* Mg$_{3}$Hf$_{2}$ (R$\bar{3}$m, No. 166), neutral Mg vacancy (VMg) (next to 12 Mg), 35 atoms per supercell: MVS density of states within about 0.4 eV of the Fermi level 0.411 states/eV per atom
* YbCuAl$_{2}$ (C2/m, No. 12): r2SCAN meta-GGA (remark: doubtful: two programs disagree under PBEsol) density of states within about 0.4 eV of the Fermi level 2.544 states/eV per atom
* Nb3Mo3CoAl (R3), neutral Nb vacancy, 32-atom cell: r2SCAN meta-GGA density of states within about 0.4 eV of the Fermi level 0.842 states/eV per atom, spin polarisation near the Fermi level 7.62 %, net spin moment of the cell 8.435 μB, largest spin moment on one atom 1.685 μB
* IrCo$_{6}$Ni (P$\bar{6}$m2, No. 187), neutral H interstitial ($\mathrm{H_{i}}$), 24 atoms per supercell: HSEsol (remark: doubtful: the run may have ended in a false, metastable or unconverged electronic or spin state) density of states within about 0.4 eV of the Fermi level 0.280 states/eV per atom, spin polarisation near the Fermi level -28.90 %, net spin moment of the cell 40.08 μB, largest spin moment on one atom 2.131 μB
* Ti$_{4}$Ni$_{4}$Ge$_{3}$Si$_{5}$ (Pm, No. 6), Co replacing Ni (CoNi) (site 1 of 4), 1-in-8 replacement: HSE06 hybrid DFT density of states within about 0.4 eV of the Fermi level 0.392 states/eV per atom
* 1T-titanium(IV) selenide (P$\bar{3}$m1, No. 164): r2SCAN+D3(BJ) density of states within about 0.4 eV of the Fermi level 0.300 states/eV per atom
* YPtPdIn (P$\bar{3}$m1, No. 164), neutral Pt vacancy (VPt), 32 atoms per supercell: rev-vdW-DF2 density of states within about 0.4 eV of the Fermi level 0.538 states/eV per atom
* RhPtGa$_{4}$ (P4/mmm, No. 123), neutral Rh vacancy (VRh), 48 atoms per supercell: r2SCAN meta-GGA density of states within about 0.4 eV of the Fermi level 0.422 states/eV per atom
* Pt$_{2}$Si$_{3}$ (P6$_{3}$/mmc, No. 194): HSE03+SOC density of states within about 0.4 eV of the Fermi level 0.232 states/eV per atom
* Pd4In3Al (P4/mmm), Cd substituting for In (next to 1 Al, 5 In and 8 Pd), 1 in 12: r2SCAN meta-GGA density of states within about 0.4 eV of the Fermi level 0.297 states/eV per atom
* Ni24CrGe11 (P-62m): r2SCAN meta-GGA density of states within about 0.4 eV of the Fermi level 0.606 states/eV per atom, spin polarisation near the Fermi level 6.16 %, largest spin moment on one atom 3.009 μB
* Ge$_{6}$Si$_{5}$C (Pm, No. 6): SG4 density of states within about 0.4 eV of the Fermi level 0.080 states/eV per atom
* YSc2Pd4Zn (R-3m), La substituting for Y, 1 in 4: r2SCAN+SOC density of states within about 0.4 eV of the Fermi level 0.588 states/eV per atom
* MgTi$_{5}$Ni$_{6}$ (C2/m, No. 12): rVV10 density of states within about 0.4 eV of the Fermi level 1.079 states/eV per atom
* La$_{2}$Zn$_{3}$InAl$_{4}$ (P$\bar{4}$m2, No. 115): DFT-LDA density of states within about 0.4 eV of the Fermi level 0.252 states/eV per atom
* Zr3NbSi4C8 (Pm): r2SCAN-L density of states within about 0.4 eV of the Fermi level 0.227 states/eV per atom
* delta-MoN (P63mc), Pd substituting for Mo (site 1 of 2), 1 in 16: vdW-DF3-opt2 density of states within about 0.4 eV of the Fermi level 0.406 states/eV per atom
* Y3Cu2Ga7 (R-3m): HSE06 hybrid DFT density of states within about 0.4 eV of the Fermi level 0.276 states/eV per atom
* Mo$_{7}$Cr (R$\bar{3}$m, No. 166): mBEEF density of states within about 0.4 eV of the Fermi level 0.659 states/eV per atom
* Sc$_{3}$VRu$_{4}$ (P4/mmm, No. 123), La replacing Sc ($\mathrm{La_{Sc}}$) (14-fold site), 1-in-12 replacement: HSEsol density of states within about 0.4 eV of the Fermi level 0.322 states/eV per atom
* TiNb$_{3}$ (P4/mmm, No. 123), Sc replacing Nb (ScNb) (next to 4 Nb and 4 Ti), 4.17% Sc substitution: r2SCAN meta-GGA density of states within about 0.4 eV of the Fermi level 1.455 states/eV per atom
* Ni3CuAl2 (P4/mmm), neutral Ni vacancy (next to 4 Al, 4 Cu and 6 Ni), 24-atom cell: GGA-PBEsol (remark: doubtful: the average over energy may be far from the value at the Fermi level itself, and can even change the other way) density of states within about 0.4 eV of the Fermi level 0.463 states/eV per atom
* TaWSe$_{4}$ (Pmma, No. 51), neutral Se vacancy (VSe) (next to 2 Ta and 1 W), 24 atoms per supercell: rVV10 (remark: doubtful: the average over energy may be far from the value at the Fermi level itself, and can even change the other way) density of states within about 0.4 eV of the Fermi level 0.402 states/eV per atom
* ordered Hf$_{0.75}$Zr$_{0.25}$Ru (Pmmm, No. 47): r2SCAN+SOC density of states within about 0.4 eV of the Fermi level 0.246 states/eV per atom
* InNiSn (F$\bar{4}$3m, No. 216), neutral In-on-Ni antisite defect (InNi), 24 atoms per supercell: HSEsol density of states within about 0.4 eV of the Fermi level 0.279 states/eV per atom
* ZrSnTe4 (Imma), neutral Sn vacancy, 24-atom cell: r2SCAN+SOC density of states within about 0.4 eV of the Fermi level 0.531 states/eV per atom
* Fe5Co7Pt2 (C2/m): r2SCAN meta-GGA density of states within about 0.4 eV of the Fermi level 0.579 states/eV per atom, spin polarisation near the Fermi level -54.68 %, largest spin moment on one atom 3.086 μB
* YZr$_{5}$Ti$_{6}$Ir$_{6}$ (P$\bar{1}$, No. 2), near pair: GGA-PBEsol density of states within about 0.4 eV of the Fermi level 0.812 states/eV per atom, interaction energy of the pair (negative for attraction) -0.082 eV
* SrAuF4 (I4/mcm), neutral Sr vacancy, 24-atom cell: r2SCAN+SOC density of states within about 0.4 eV of the Fermi level 0.456 states/eV per atom
* Pd$_{12}$In$_{3}$Sb (P4/mmm, No. 123), neutral In vacancy (VIn) (site 2 of 2), 32 atoms per supercell: r2SCAN meta-GGA density of states within about 0.4 eV of the Fermi level 0.695 states/eV per atom
* TiW$_{6}$ (R$\bar{3}$m, No. 166), neutral W vacancy (VW) (next to 3 Ti and 11 W), 28 atoms per supercell: DFT-LDA density of states within about 0.4 eV of the Fermi level 0.637 states/eV per atom
* Ta$_{3}$Si$_{5}$C$_{8}$ (Pm, No. 6), Al replacing Si (AlSi) (site 4 of 5), 1-in-10 replacement: GGA-PBEsol density of states within about 0.4 eV of the Fermi level 0.359 states/eV per atom